First-principles data

a single Ge adatom on Ir(100) / r2SCAN+rVV10 / shortest distance to an Ir atom at the transition state of the lowest-barrier hop: 2.41 Å / transition-state height above the clean surface's topmost atom, for the lowest-barrier hop: 2.02 Å / Bader charge at the saddle point of the lowest-barrier hop: 0.53 e / adatom spin moment magnitude (Hirshfeld) at the lowest-barrier hopping saddle point: 0.00 Bohr magnetons
α-Al<sub>2</sub>O<sub>3</sub>, Ge-Si pair (Ge<sub>Al</sub>–Si<sub>Al</sub>), charge -1, spin 1/2, about C3 symmetry, nucleus: Si with 6 O at 1.77 to 1.87 Å, part of the defect, 3.29 Å from the atom with the most spin / HSE (remark: this charge is never the stable one; the isotropic part lacks core polarization) / smallest-magnitude principal value of the ²⁹Si hyperfine tensor: 0.79 MHz / ²⁹Si principal hyperfine coupling constant (intermediate in magnitude): 2.24 MHz / silicon-29 hyperfine interaction along the principal axis of strongest coupling: 2.24 MHz
amorphous indium gallium zinc oxide with an atomic ratio of In:Ga:Zn = 5:1:6, O atom (bonded to 2 In and 2 Zn at 1.93 to 2.27 Å), no defects, quench #7 / r²SCAN (remark: such values missed their lab check; a learned potential made the glass) / ¹⁷O quadrupole coupling C_Q (eQV_zz/h): 2.15 MHz / η<sub>Q</sub>: 0.51
HfZrO<sub>4</sub> (space group Pc, No. 7), Y-vacancy pair (Y<sub>Zr</sub>–V<sub>O</sub>), at an O site coordinated by 1 Hf and 2 Zr (mean distance 2.11 Å), magnetic moment 1 μB in charge state +2 and 0 μB in charge state +1 / HISS (remark: from an extrapolated curve; such values missed their lab check) / Franck–Condon relaxation energy in charge state +2 after a vertical transition from charge state +1: 1.35 eV / Huang–Rhys factor in charge state +2, starting from the geometry of charge state +1: 41
beta-Ga<sub>2</sub>O<sub>3</sub>, substitutional Hg impurity at the Ga site, charge +1, spin 1, on the Ga site with 6 O at a mean 2.00 Å, about Cs symmetry, nucleus: Ga with 6 O at 1.91 to 2.13 Å, 3.19 Å from the atom with the most spin, mean of 2 alike / r2SCAN on HSE06 geometries / C<sub>Q</sub>(⁶⁹Ga): 13.1 MHz / ∫(ρ↑ − ρ↓) dV over the atom's Voronoi cell: -0.004 electrons
the gas-phase protolysis GaHF2 + H2 → GaH2F + HF / ωB97X-D3(BJ) / molar activation entropy from infinitely separated reactants along the singlet reaction path at 1 bar and 298 K: -109.8 J/(mol K) / change in zero-point energy on going from the free reactants to the singlet transition state: 10.8 kJ/mol
amorphous indium gallium zinc oxide with an atomic ratio of In:Ga:Zn = 4:1:1, Ga atom (bonded to 4 O at 1.85 to 1.93 Å), no defects, quench #6 / r²SCAN (remark: such values missed their lab check; a learned potential made the glass; the sign means little, as η is near 1) / C_Q (e²qQ/h) of ⁷¹Ga: -16.1 MHz / η<sub>Q</sub>: 0.99
monoclinic HfO<sub>2</sub>(001) after amination, with bridge-bonded NH<sub>2</sub> at 3.8 nm⁻² and bridge-bonded OH at 3.8 nm⁻², Hf atom (in C8H25HfN4; bonded to 4 N, and to O and N of the surface) of reacted Hf(NMe2)4 (turned into C8H25HfN4 (with H from the slab, on N and O)), areal coverage of 0.95 per square nanometer / PBEsol ΔSCF on r2SCAN+rVV10 geometries (remark: its lab check passed, but had no case like this; the surface is metastable, as it has a lower form; its calibration, in a metal, may not carry over; other products may be lower; less sure for a transition metal in a compound) / binding energy E<sub>b</sub> of the hafnium 4f7/2 level with respect to the vacuum level of the surface without adsorbates (calibrated to one measured line): 19.65 eV